Calculated properties

| Formula | Symmetry | System | Functional | Result |
|---|---|---|---|---|
| YBi(AsO4)2 | I-4m2 | (101) face, outermost layer Bi, subsurface 2 O and, on the other side, outermost layer Y, subsurface 2 O | r2SCAN | average surface formation energy 0.79 J/m2; tensile surface stress averaged over both faces and all in-plane directions 0.9 N/m |
| PrHo3S6 | P21/m | (100) face, outermost layer S, subsurface Ho and, on the other side, outermost layer S, subsurface Ho and S | r2SCAN | average surface formation energy 0.84 J/m2; tensile surface stress averaged over both faces and all in-plane directions 0.1 N/m |
| TiW3 | P4/mmm | (110) surface, ending in half a plane of W over TiW | r2SCAN | average surface formation energy 3.51 J/m2; tensile surface stress averaged over both faces and all in-plane directions 2.1 N/m |
| TiNbFe4 | F-43m | (111) face, outermost layer Ti, subsurface 3 Fe and, on the other side, outermost layer Fe, subsurface Nb | r2SCAN | average surface formation energy 2.82 J/m2; tensile surface stress averaged over both faces and all in-plane directions 1.8 N/m |
| SrIrGe3 | I4mm | (001) face, outermost layer a half layer of Ge, subsurface 2 Ge and, on the other side, outermost layer a half layer of Ge, subsurface Sr | r2SCAN | average surface formation energy 1.24 J/m2; tensile surface stress averaged over both faces and all in-plane directions -0.1 N/m |
| Mn2Ge | P-62m | (0001) surface, ending in Mn3Ge2 over Mn3Ge and, on the other side, ending in Mn3Ge over Mn3Ge2 | r2SCAN | average surface formation energy 1.47 J/m2; tensile surface stress averaged over both faces and all in-plane directions 0.0 N/m |
| La3TlC | Pm-3m | (111) face, outermost layer C, subsurface La3Tl and, on the other side, outermost layer La3Tl, subsurface C | r2SCAN | average surface formation energy 0.95 J/m2; tensile surface stress averaged over both faces and all in-plane directions 0.9 N/m |
| W2NiP3 | C2/m | (100) face, outermost layer a half layer of P, subsurface 2 Ni and, on the other side, outermost layer a half layer of P, subsurface P and W2P | r2SCAN | average surface formation energy 1.52 J/m2; tensile surface stress averaged over both faces and all in-plane directions 2.3 N/m |
| Sc3Ir4Al | Pmmm | (011) surface, ending in half a plane of ScIr over IrAl and, on the other side, ending in half a plane of ScIr over ScIr and ScIr | r2SCAN | average surface formation energy 2.43 J/m2; tensile surface stress averaged over both faces and all in-plane directions 3.1 N/m |
| δ-WO3 | - | (010) face, outermost layer 2 O, subsurface W2O3 and, on the other side, outermost layer 2 O, subsurface W2O4 | r2SCAN | average surface formation energy 0.60 J/m2; empty surface state depth below EC 0.33 eV; tensile surface stress averaged over both faces and all in-plane directions 2.2 N/m |
| Y3NiAl3Ge2 | P-62m | (0001) surface, ending in Al3Ge2 over Y3Ni and, on the other side, ending in Y3Ni over Al3Ge2 | r2SCAN | average surface formation energy 1.78 J/m2; tensile surface stress averaged over both faces and all in-plane directions 2.3 N/m |
| Ru6ZnSi5 | Immm | (011) face, outermost layer Zn, subsurface Ru and, on the other side, outermost layer Ru, subsurface Si and Ru | r2SCAN | average surface formation energy 2.36 J/m2; tensile surface stress averaged over both faces and all in-plane directions 3.0 N/m |
| Ti3ZnC | Pm-3m | (100) face, outermost layer TiZn, subsurface Ti2C and, on the other side, outermost layer Ti2C, subsurface TiZn | r2SCAN | average surface formation energy 2.06 J/m2; tensile surface stress averaged over both faces and all in-plane directions 1.4 N/m |
| ScPd2Sn2 | Pmmn | (001) face, outermost layer a half layer of Pd, subsurface ScSn, Pd and Pd and, on the other side, outermost layer a half layer of Pd, subsurface 2 Sn | r2SCAN | average surface formation energy 1.07 J/m2; tensile surface stress averaged over both faces and all in-plane directions 2.0 N/m |
| TaV4B6 | Cmmm | (001) face, outermost layer TaV2B2, subsurface V2B4 and, on the other side, outermost layer V2B4, subsurface TaV2B2 | r2SCAN | average surface formation energy 4.27 J/m2; tensile surface stress averaged over both faces and all in-plane directions 2.1 N/m |
| Mg15Si | P-6m2 | (10-10) surface, ending in 4 Mg over Mg3Si and, on the other side, ending in 4 Mg over 4 Mg and Mg3Si | r2SCAN | average surface formation energy 0.68 J/m2; tensile surface stress averaged over both faces and all in-plane directions 0.7 N/m |
| Ti2W5 | R-3m | (0001) surface, ending in W over W and W and, on the other side, ending in Ti over W | r2SCAN | average surface formation energy 3.29 J/m2; tensile surface stress averaged over both faces and all in-plane directions 2.1 N/m |
| CuMgZnF6 | P42nm | (101) surface, ending in F over Cu, F and F and, on the other side, ending in F over Zn, F and F | r2SCAN | average surface formation energy 0.64 J/m2; empty surface state depth below EC 0.19 eV; tensile surface stress averaged over both faces and all in-plane directions -0.2 N/m |
| TaW8Mo3 | C2/m | (001) face, outermost layer W2Mo, subsurface W2Mo and W2Mo and, on the other side, outermost layer TaW2, subsurface W2Mo | r2SCAN | average surface formation energy 3.34 J/m2; tensile surface stress averaged over both faces and all in-plane directions 4.1 N/m |
| Mn2CoSn | Imm2 | (011) face, outermost layer Mn, subsurface Co and, on the other side, outermost layer Mn, subsurface Sn | r2SCAN | average surface formation energy 1.35 J/m2; tensile surface stress averaged over both faces and all in-plane directions 1.7 N/m |
| Zr2VMo3 | R-3m | (10-11) face, outermost layer VMo2, subsurface Zr and, on the other side, outermost layer Zr, subsurface Mo | r2SCAN | average surface formation energy 2.75 J/m2; tensile surface stress averaged over both faces and all in-plane directions 2.2 N/m |
| Zr2TiZn3 | P4/mmm | (100) face, outermost layer Zr2Ti, subsurface 3 Zn and, on the other side, outermost layer 3 Zn, subsurface Zr2Ti | r2SCAN | average surface formation energy 2.07 J/m2; tensile surface stress averaged over both faces and all in-plane directions 2.7 N/m |
| kesterite-type Ag2ZnGeS4 | - | (112) face, outermost layer S, subsurface 2 S and, on the other side, outermost layer S, subsurface Ag2ZnGe | r2SCAN | average surface formation energy 0.53 J/m2; occupied surface-state energy referenced to the valence band top 0.32 eV; tensile surface stress averaged over both faces and all in-plane directions 0.0 N/m |
| Sr3Cu2O5 | Immm | (112) face, outermost layer SrO, subsurface Cu and, on the other side, outermost layer Cu, subsurface O | r2SCAN | average surface formation energy 1.06 J/m2; occupied surface-state energy referenced to the valence band top 0.37 eV; empty surface state depth below EC 0.23 eV; tensile surface stress averaged over both faces and all in-plane directions 0.4 N/m |
| Sr2PdAl | R3m | (0001) face, outermost layer Sr, subsurface PdAl | r²SCAN+rVV10 | average surface formation energy 0.35 J/m2; cleavage energy Ecl 43.2 meV Å⁻²; tensile surface stress averaged over both faces and all in-plane directions -0.6 N/m |
| Cu2CdSnTe3S | Cm | (010) face, outermost layer Cu, subsurface 2 Te and, on the other side, outermost layer CdSnTeS, subsurface Cu | r²SCAN+rVV10 | average surface formation energy 0.51 J/m2; tensile surface stress averaged over both faces and all in-plane directions 0.8 N/m |
| YScAg2Sn2 | P3m1 | (10-12) face, outermost layer Sn, subsurface YScAg and, on the other side, outermost layer Ag, subsurface Sn | r2SCAN | average surface formation energy 1.10 J/m2; tensile surface stress averaged over both faces and all in-plane directions 1.1 N/m |
| NiAs-type NbS | - | (10-11) face, outermost layer S, subsurface Nb and, on the other side, outermost layer Nb, subsurface S | r2SCAN | average surface formation energy 1.13 J/m2; tensile surface stress averaged over both faces and all in-plane directions 0.4 N/m |
| CrPd5As | P4/mmm | (001) face, outermost layer As, subsurface 2 Pd and, on the other side, outermost layer 2 Pd, subsurface CrPd | r2SCAN | average surface formation energy 1.35 J/m2; tensile surface stress averaged over both faces and all in-plane directions 1.6 N/m |
| Nb2AlC MAX phase | P63/mmc | (10-10) face, outermost layer Nb2Al, subsurface Nb2Al and, on the other side, outermost layer 2 C, subsurface Nb2Al | r2SCAN | average surface formation energy 2.85 J/m2; tensile surface stress averaged over both faces and all in-plane directions 1.2 N/m |
| YCu4Au | F-43m | (111) surface, ending in Au over Cu and, on the other side, ending in 3 Cu over Y | r2SCAN | average surface formation energy 1.51 J/m2; tensile surface stress averaged over both faces and all in-plane directions 0.7 N/m |
| Ti4N3 | Cmmm | (010) surface, ending in Ti2N2 over Ti2N and, on the other side, ending in Ti2N over Ti2N2 | r2SCAN | average surface formation energy 1.86 J/m2; tensile surface stress averaged over both faces and all in-plane directions 3.5 N/m |